crystal; symmetry; case; functional; remark; result
Ca6SeTe4S; C2/m; -; HSE06; -; volume per atom 29.9 A^3/atom
Ni3Cu; P4/mmm; (110) slab, t_film = 8.7 Å; vdW-DF-cx; -; "mean density of states in a window of roughly ±0.2 eV centred on EF 1.563 states/eV per atom; spin polarisation of the electronic states near the Fermi level -75.68 %; maximum atom-resolved spin moment 0.715 μ_B"
Pd2AgSn4; R-3m; substitutional Sb on the Sn site (10-fold site), 1 out of 16; r²SCAN; -; mean density of states in a window of roughly ±0.4 eV centred on EF 0.366 states/eV per atom
BaTiSn2O6; P4mm; -; DD-r2SCANH; -; calculated electronic band gap 2.81 eV
MoSeTe; P63mc; free-standing 2D crystal, layer count 4; LDA; doubtful; E_vac − EF 5.71 eV
V2FePt5; Cmmm; -; MACE-MPA-0 (machine-learned potential); -; "Hill shear modulus 121.2 GPa; E_Hill 312.1 GPa; ω_max(Γ) of the simulation cell 218.9 cm⁻¹; mixing energy relative to VPt3 and VFe3 in the I4/mmm structure -70.55 meV per atom; Poisson's ratio (Voigt–Reuss–Hill average) 0.288; polycrystalline P-wave velocity 5.019 km/s"
PbSe; P63/mmc; (11-20) surface, 6.3 Å film; BLYP; -; E_vac − EF 4.24 eV
SnGe8C; Cm; substitutional Al on the Ge site (site 4 of 8), 1 out of 24; HISS; -; mean density of states in a window of roughly ±0.4 eV centred on EF 0.082 states/eV per atom
LaCN2F; Cmcm; (100) slab, t_film = 7.7 Å; r2SCAN+SOC; -; EA 1.71 eV
Sr2ZnO2I2; I4/mmm; free-standing 2D crystal, layer count 3; rVV10; -; EA 4.07 eV
Fe4CoAl5; P4/mmm; Au substituting for Co, 1 in 4; PET-OMat-S (machine-learned potential); -; energy of substitution 0.58 eV
Ge2Si; Cmc21; -; PBEsol; -; calculated electronic band gap 0.15 eV
Sr2Ta2O7; Cmcm; Y substituting for Sr (12-fold site), 1 in 8; r²SCAN; -; "lattice parameter a 3.948 Å; b-axis lattice constant 27.32 Å; lattice constant c 5.684 Å; relative change in mean atomic volume -0.530 %"
Mo2SSeTe2; C2/m; free-standing 2D crystal, layer count 2; r2SCAN+D3(BJ); -; E_vac − E_VBM 4.08 eV
Fe2CoNi; R3m; (11-20) slab, t_film = 7.4 Å; r²SCAN; doubtful: the cells may differ in a second way, such as a distortion that only some of them made, so their differences needn't come from the stated change; surface energy σ 2.31 J m-2
Ta2Mo2C3; C2/m; (001) slab, t_film = 5.2 Å; PBEsol; -; surface energy σ 2.52 J m-2